r²SCAN run on ZnMo3Ti4 (space group Pmmm) finished: permittivity at 633 nm (ε1) = -0.79, permittivity at 633 nm (ε2) = 27